Simulation summary

When a surface Ni atom (bonded to 4 Si, and to Cl of the adsorbate; 0.2 Å above the adsorbate-free surface's top heavy atom) beside intact adsorbed TiCl4 on clean (010)-oriented NiSi surface (Pnma convention, b shorter than a and c) (surface concentration Γ = 0.89 nm⁻²) is calculated with PBEsol ΔSCF on r2SCAN+rVV10 geometries (remark: its lab check passed, but had no case like this; the thin slab distorts; the surface is metastable, as it has a lower form; may be in another magnetic state; its calibration, in a metal, may not carry over; at best metastable, as a reacted form is lower), the core-level Ni 2p3/2 binding energy (from the Fermi level, calibrated to one measured line) is 852.97 eV.

We ran r2SCAN ΔSCF on r2SCAN+rVV10 geometries on a surface Ni atom (bonded to 6 Al and 3 Ni, and to S of the adsorbate; 0.2 Å below the adsorbate-free surface's top heavy atom; one of 2 alike) beside reacted SF4 (split into S (on Al and Ni), 2 × F (on Al and Ni) and 2 × F (on Al)) on clean NiAl(110) (surface concentration Γ = 1.08 nm⁻²) (remark: its lab check passed, but had no case like this; other products may be lower) and found that its core-level Ni 2p3/2 binding energy (from the Fermi level, calibrated to one measured line) is 852.66 eV, its core-level Ni 2p3/2 binding-energy shift (relative to the substrate's own line) is -0.21 eV, its initial-state part of the Ni 2p3/2 shift (relative to the substrate's own line) is -0.30 eV and its final-state (screening) part of the Ni 2p3/2 shift (relative to the substrate's own line) is 0.09 eV.